Calculated properties

Task: estimate the DFT-HSE06 result for a sheet of MoS2.
Answer: calculated E_g^dir 2.389 eV

Task: estimate the PW91 result for Na4BaS2Br2 (P4/mmm) (at the lattice parameters of Na4BaS2I2).
Answer: calculated electronic band gap 2.08 eV

Task: estimate the DFT (LDA) result for hexagonal Laves phase YOs2 (ε_biax = -1.5% in the (0001) plane).
Answer: DOS near E_F (about ±0.4 eV) 0.822 states/eV per atom and mean in-plane stress (negative in compression) -5.901 GPa

Q: What does DFT-PBEsol give for GaAlS3 (R-3c)?
A: The E_form is -0.77 eV/atom.

Q: What does DFT-PBE give for InFeO3 (Pm-3m)?
A: The magnetic moment per atom is 0.55 Bohr magnetons per atom.

Task: estimate the DFT (LDA) result for cubic perovskite BaZrO3 (ε_[111] = -2.4%, uniaxial).
Answer: hole effective mass (harmonic mean over directions) 1.197 m0, elastic strain energy 6.206 meV atom⁻¹ and σ_uniaxial (tensile > 0) -5.662 GPa

Q: What does DFT-PBEsol give for Li4CaCdSi2 (R-3m)?
A: The cell volume per atom is 16.6 Å³ per atom.

Q: What does PET-MAD-S 1.6 (machine-learned potential) give for ZrTi3Ge4Si4 (C2) (+1% strain along [001], no Poisson relaxation)?
A: The elastic strain energy is 1.387 meV atom⁻¹ and the σ_uniaxial (tensile > 0) is 2.818 GPa.

Task: estimate the DFT-r2SCAN result for MoZr2TiSi8 (Amm2) (+1.2% shear strain between [100] and [001]).
Answer: calculated electronic band gap 0.00 eV

Q: What does r2SCAN+D3(BJ) give for Nb2WMoSe8 (Pmm2) (ε_[001] = -0.75%, uniaxial)?
A: The d_max from W to its first coordination shell is 2.554 Å and the strain averaged over the two transverse directions is 0.148 %.

Q: What does Tersoff (force field) give for SiGe7 (P-43m) (ε_biax = -1.6% in the (111) plane)?
A: The cell volume per atom is 21.7 Å³ per atom.

Task: estimate the PBE+D3(BJ) result for InSbSe2Te (R3m).
Answer: E_form -0.34 eV/atom

Task: estimate the SCAN result for NaHTeO4 (P21/c) (remark: doubtful).
Answer: hole effective mass (harmonic mean over directions) 4.796 m0

Task: estimate the DFT (LDA) result for TaV3C4 (P-6m2) (remark: doubtful).
Answer: DOS near E_F (about ±0.2 eV) 0.613 states/eV per atom

Task: estimate the DFT-PBE result for Cd2SSe (P-4m2) (remark: without LO-TO splitting).
Answer: highest-frequency Γ mode without LO–TO splitting 236 cm^-1

Task: estimate the EAM (force field) result for full-Heusler Co2FeAl (+1.5% strain along [001], no Poisson relaxation).
Answer: elastic strain energy 1.853 meV atom⁻¹ and σ_uniaxial (tensile > 0) 3.176 GPa